Compound; System; Method; Remark; Result
amorphous InGaZnO4 with a low mass density of 5.53 g cm⁻³; "H atom (neighbours Zn at 1.73 Å (which has 4 O), Zn at 1.76 Å (3 O); nearest O at 2.38 and 2.59 Å) at interstitial H (charge 0; as H on metal; nearest metals Zn at 1.7 Å, Zn at 1.8 Å, Ga at 2.6 Å, Ga at 3.3 Å and Zn at 3.3 Å)"; DFT-r2SCAN; "a learned potential made the glass; this form is never the stable one in HSE06"; s-channel spin population in the atom's projector augmented-wave sphere 0.155 electrons
hydroxylated α-cristobalite SiO2(101) (single silanols, 4.9 OH/nm²); "N atom (in a molecule with no bond to the surface; bonded to H and 2 C; donating an H bond to O) of intact adsorbed imidazole, adsorbate coverage of 0.61 per nm²"; HSE06 ΔSCF on r2SCAN+rVV10 geometries; its lab check passed, but had no case like this; N 1s BE (vs. E_vac of the adsorbate-free surface, one-point calibration to experiment) 406.29 eV